Calculated properties

We ran DFT-PBEsol on Y4Zr3O12 [R-3] and found that its mean electron mass is 0.93 electron masses. We ran DFT (r2SCAN) on a thin (001)-oriented layer of La₂Ni₃Si₂ (about 12 Å thick (on the ordered crystal's own axes)) and found that its density of states within about 0.2 eV of the Fermi level is 0.641 states/eV per atom. We ran DFT-PBEsol on Zr₃O₂ [R3̄c] and found that its volume is 14 Å³ per atom. We ran DFT (r2SCAN) on Sr₂NiGe [R3m] and found that its lattice constant a is 4.222 Å, its lattice constant c is 24.62 Å, its density is 4.019 g/cm³, its mean distance to the nearest neighbour is 2.806 Å and its shortest distance between two atoms is 2.438 Å. When Zn substituting for In (site 2 of 5) in Sr2MgIn7 [P-4m2] (1 in 28) is calculated with optB88-vdW (remark: doubtful: it includes the strain energy of another functional's geometry), the substitution energy is -0.1 eV. We ran DFT-PBEsol on Ga replacing Ni (GaNi) in gamma-Ni₂SiO₄ (1 in 16) and found that its net spin moment of the cell is 29 μB and its largest spin moment on one atom is 1.555 μB. We ran hybrid DFT (HSE06) on the (010) surface of PdAgS4 [P2/c] (3.9 Å film) and found that its density of states within about 0.2 eV of the Fermi level is 0.283 states/eV per atom. When Pb substituting for Mo in MoPd6Al [P4/mmm] (1 in 4) is calculated with DFT (LDA) (remark: doubtful: it includes the strain energy of another functional's geometry), the substitution energy is -0.9 eV. We ran DFT-PBEsol on Cl substituting for Se in MgCd3SeTe3 [Amm2] (1 in 4) (remark: doubtful) and found that its substitution energy is 0.5 eV. We ran DFT (r2SCAN) on the (100) surface plane of CaBe2Ge2-type CeNi₂As₂ (8.3 Å film) and found that its mean distance to the nearest neighbour is 2.433 Å, its distance between the film's outermost nuclei is 6.970 Å and its shortest distance between two atoms is 2.308 Å. We ran DFT (r2SCAN) on Pt3Ge [C2/m] and found that its lattice constant a is 7.869 Å, its lattice constant b is 7.902 Å, its lattice constant c is 5.483 Å, its density is 17.75 g/cm³, its mean distance to the nearest neighbour is 2.482 Å and its mean distance from Ge to its 6 nearest neighbours is 2.524 Å. We ran hybrid DFT (HSE06) on the (001) surface of SrIrIn2 [Cmcm] (4.0 Å film) and found that its theoretical band gap is 0.0 eV. We ran PET-OMat-S (machine-learned potential) on CaSn2Bi2 [R-3m] and found that its lowest optical phonon at the zone centre (negative if imaginary) is 40.02 cm⁻¹. When Ag substituting for Cu in Pd3CuGa2 [C2/c] (1 in 4) is calculated with r2SCAN+SOC, the density of states within about 0.4 eV of the Fermi level is 0.255 states/eV per atom. When Mg₂CuGa₈ [Cmmm] is calculated with DFT-PBEsol, the density of states within about 0.4 eV of the Fermi level is 0.354 states/eV per atom. When P replacing C (PC) (3-fold site) in Y₂Cr₂C₃ [C2/m] (1 in 12) is calculated with DFT-PBEsol, the density of states within about 0.4 eV of the Fermi level is 0.620 states/eV per atom.